Calculated properties

SevenNet-0 (machine-learned potential) predicts that Co3 Ni3 Pd1 (No. 160) (remark: without LO-TO splitting) has a highest Γ-point phonon frequency of 289 cm^-1.
PET-OMat-S (machine-learned potential) gives MgZnLa2In2 (Cmme) a shear modulus (VRH average) of 16.75 GPa, an isotropic Young's modulus in the Voigt–Reuss–Hill (VRH) scheme of 44.51 GPa, a max. Γ phonon freq. (computed cell) of 255.9 cm^-1, an energy relative to the Immm ordering of 9.253 meV atom⁻¹, a Voigt-Reuss-Hill Poisson ratio ν_VRH of 0.329 and a polycrystalline longitudinal elastic wave velocity vl of 3.336 km s⁻¹.
SevenNet-l3i5 (machine-learned potential) predicts that Nb1 Ni2 Rh2 W1 (No. 44) has a mean atomic volume of 14.1 Å³/atom.
BLYP gives Al4 As3 Ga4 P5 (No. 25) (remark: doubtful) an electron band mass of 0.19 mₑ.
DFT-HSE06 predicts that N1 Zr2 (No. 141) (remark: doubtful: it includes the strain energy of another functional's geometry) has an E_form of -1.34 eV atom⁻¹.
DFT-r2SCAN gives N1 Pb1 Pt1 (No. 131) a mean atomic volume of 19.4 Å³/atom.
DFT-PBEsol gives Au2 Bi1 Cu10 In3 (No. 47) a mean atomic volume of 14.9 Å³/atom.
DFT-r2SCAN gives Re3Pt (Pm-3m) a density of states within about 0.2 eV of the Fermi energy of 0.810 states/eV per atom and an average Fermi velocity of 5.012 10⁵ m/s.